{"formula": "CdAlRhS4", "sg": "P4122", "xc": "r2SCAN", "Bader volume averaged over Cd sites [Å3]": 20.0, "Bader volume averaged over Al sites [Å3]": 4.8, "Bader volume averaged over Rh sites [Å3]": 14.4, "Bader volume averaged over S sites [Å3]": 23.7}
{"formula": "PtSnSi", "sg": "R-3m", "xc": "r2SCAN", "Bader volume averaged over Pt sites [Å3]": 24.9, "Bader volume averaged over Sn sites [Å3]": 23.7, "Bader volume averaged over Si sites [Å3]": 10.8}
{"formula": "Ba2PdGa", "sg": "R3m", "xc": "r2SCAN+rVV10", "Bader volume averaged over Ba sites [Å3]": 48.0, "Bader volume averaged over Pd sites [Å3]": 29.6, "Bader volume averaged over Ga sites [Å3]": 26.6}
{"formula": "La2PdAg", "sg": "P21/m", "xc": "r2SCAN", "Bader volume averaged over La sites [Å3]": 25.0, "Bader volume averaged over Pd sites [Å3]": 29.1, "Bader volume averaged over Ag sites [Å3]": 30.2}
{"formula": "Sc2Ga9Al", "sg": "P4/mmm", "xc": "r2SCAN", "Bader volume averaged over Sc sites [Å3]": 11.4, "Bader volume averaged over Ga sites [Å3]": 18.7, "Bader volume averaged over Al sites [Å3]": 13.4}
{"formula": "CoTe2O5", "sg": "Pbcn", "xc": "r2SCAN+U", "Bader volume averaged over Co sites [Å3]": 9.6, "Bader volume averaged over Te sites [Å3]": 17.3, "Bader volume averaged over O sites [Å3]": 14.7}
{"formula": "SrHfNi10", "sg": "Pmmm", "xc": "r2SCAN", "Bader volume averaged over Sr sites [Å3]": 16.0, "Bader volume averaged over Hf sites [Å3]": 13.5, "Bader volume averaged over Ni sites [Å3]": 12.9}
{"formula": "Co3Ni4Ir2", "sg": "C2/m", "xc": "r2SCAN", "Bader volume averaged over Co sites [Å3]": 10.1, "Bader volume averaged over Ni sites [Å3]": 10.4, "Bader volume averaged over Ir sites [Å3]": 16.5}
{"formula": "CsInNpSe3", "sg": "P21/m", "xc": "r2SCAN+rVV10", "Bader volume averaged over Cs sites [Å3]": 38.4, "Bader volume averaged over In sites [Å3]": 24.1, "Bader volume averaged over Np sites [Å3]": 21.3, "Bader volume averaged over Se sites [Å3]": 37.9}
{"formula": "Fe3NiB2", "sg": "Fmm2", "xc": "r2SCAN", "Bader volume averaged over Fe sites [Å3]": 9.5, "Bader volume averaged over Ni sites [Å3]": 10.0, "Bader volume averaged over B sites [Å3]": 7.7}
{"formula": "ZrPd14Ag", "sg": "P4/mmm", "xc": "r2SCAN", "Bader volume averaged over Zr sites [Å3]": 12.1, "Bader volume averaged over Pd sites [Å3]": 15.6, "Bader volume averaged over Ag sites [Å3]": 14.8}
{"formula": "Ba8Au3", "sg": "R-3", "xc": "r2SCAN", "Bader volume averaged over Ba sites [Å3]": 46.2, "Bader volume averaged over Au sites [Å3]": 56.6}
{"formula": "Fe7Ga12", "sg": "P-1", "xc": "r2SCAN", "Bader volume averaged over Fe sites [Å3]": 12.5, "Bader volume averaged over Ga sites [Å3]": 14.9}
{"formula": "MgHf5Ir6", "sg": "Immm", "xc": "r2SCAN", "Bader volume averaged over Mg sites [Å3]": 5.2, "Bader volume averaged over Hf sites [Å3]": 12.2, "Bader volume averaged over Ir sites [Å3]": 22.9}
{"formula": "C7H6BNO3", "sg": "P21/c", "xc": "r2SCAN+rVV10", "Bader volume averaged over C sites [Å3]": 10.6, "Bader volume averaged over H sites [Å3]": 4.7, "Bader volume averaged over B sites [Å3]": 2.1, "Bader volume averaged over O sites [Å3]": 16.8, "Bader volume averaged over N sites [Å3]": 12.3}
{"formula": "Co5PdSe8", "sg": "F-43m", "xc": "r2SCAN", "Bader volume averaged over Co sites [Å3]": 11.1, "Bader volume averaged over Pd sites [Å3]": 20.9, "Bader volume averaged over Se sites [Å3]": 21.8}
{"formula": "Ra2SiSe2S2", "sg": "P21/m", "xc": "r2SCAN+rVV10", "Bader volume averaged over Ra sites [Å3]": 31.0, "Bader volume averaged over Si sites [Å3]": 6.8, "Bader volume averaged over Se sites [Å3]": 39.4, "Bader volume averaged over S sites [Å3]": 31.7}
{"formula": "CaY3Ti4O12", "sg": "P1", "xc": "r2SCAN+U", "Bader volume averaged over Ca sites [Å3]": 11.4, "Bader volume averaged over Y sites [Å3]": 12.2, "Bader volume averaged over Ti sites [Å3]": 7.6, "Bader volume averaged over O sites [Å3]": 12.7}
{"formula": "Sc3Ni2Cu", "sg": "P4/mmm", "xc": "r2SCAN", "Bader volume averaged over Sc sites [Å3]": 11.1, "Bader volume averaged over Ni sites [Å3]": 20.8, "Bader volume averaged over Cu sites [Å3]": 21.3}
{"formula": "Pd3Se2", "sg": "Cmcm", "xc": "r2SCAN", "Bader volume averaged over Pd sites [Å3]": 16.2, "Bader volume averaged over Se sites [Å3]": 18.8}
{"formula": "C6H13N3O2S", "sg": "P-1", "xc": "r2SCAN+rVV10", "Bader volume averaged over C sites [Å3]": 8.4, "Bader volume averaged over H sites [Å3]": 5.6, "Bader volume averaged over O sites [Å3]": 17.8, "Bader volume averaged over N sites [Å3]": 14.3, "Bader volume averaged over S sites [Å3]": 15.0}
{"formula": "Ni3FeSn2(PO4)6", "sg": "R3", "xc": "r2SCAN+U", "Bader volume averaged over Ni sites [Å3]": 8.6, "Bader volume averaged over Fe sites [Å3]": 7.7, "Bader volume averaged over Sn sites [Å3]": 10.9, "Bader volume averaged over P sites [Å3]": 2.9, "Bader volume averaged over O sites [Å3]": 14.9}
{"formula": "C17H14ClCuN5O2", "sg": "P-1", "xc": "r2SCAN+rVV10", "Bader volume averaged over Cu sites [Å3]": 10.7, "Bader volume averaged over C sites [Å3]": 9.4, "Bader volume averaged over O sites [Å3]": 16.9, "Bader volume averaged over N sites [Å3]": 16.3, "Bader volume averaged over H sites [Å3]": 5.6, "Bader volume averaged over Cl sites [Å3]": 31.7}
{"formula": "Ti3Ta2Nb2", "sg": "C2/m", "xc": "r2SCAN", "Bader volume averaged over Ti sites [Å3]": 13.8, "Bader volume averaged over Ta sites [Å3]": 22.8, "Bader volume averaged over Nb sites [Å3]": 18.7}
{"formula": "KNbI6", "sg": "F-43m", "xc": "r2SCAN+rVV10", "Bader volume averaged over K sites [Å3]": 25.5, "Bader volume averaged over Nb sites [Å3]": 14.1, "Bader volume averaged over I sites [Å3]": 48.8}
{"formula": "CoAl2F9", "sg": "C2/m", "xc": "r2SCAN+U", "Bader volume averaged over Co sites [Å3]": 7.0, "Bader volume averaged over Al sites [Å3]": 3.0, "Bader volume averaged over F sites [Å3]": 14.2}
{"formula": "La5Ag2", "sg": "C2/c", "xc": "r2SCAN", "Bader volume averaged over La sites [Å3]": 32.0, "Bader volume averaged over Ag sites [Å3]": 35.9}
{"formula": "Li4MnGeO6", "sg": "C2", "xc": "r2SCAN+U", "Bader volume averaged over Li sites [Å3]": 2.8, "Bader volume averaged over Mn sites [Å3]": 6.5, "Bader volume averaged over Ge sites [Å3]": 6.0, "Bader volume averaged over O sites [Å3]": 12.7}
{"formula": "Li2MgHgF8", "sg": "Cmmm", "xc": "r2SCAN", "Bader volume averaged over Li sites [Å3]": 3.0, "Bader volume averaged over Mg sites [Å3]": 4.5, "Bader volume averaged over Hg sites [Å3]": 14.2, "Bader volume averaged over F sites [Å3]": 14.2}
{"formula": "YRhGa4", "sg": "Pmma", "xc": "r2SCAN", "Bader volume averaged over Y sites [Å3]": 16.1, "Bader volume averaged over Rh sites [Å3]": 19.5, "Bader volume averaged over Ga sites [Å3]": 17.6}
{"formula": "Y4PdZn2Al", "sg": "R-3m", "xc": "r2SCAN", "Bader volume averaged over Y sites [Å3]": 17.0, "Bader volume averaged over Pd sites [Å3]": 31.1, "Bader volume averaged over Zn sites [Å3]": 25.7, "Bader volume averaged over Al sites [Å3]": 29.6}
{"formula": "Zr2AsS2", "sg": "R-3m", "xc": "r2SCAN+rVV10", "Bader volume averaged over Zr sites [Å3]": 13.3, "Bader volume averaged over As sites [Å3]": 25.4, "Bader volume averaged over S sites [Å3]": 28.5}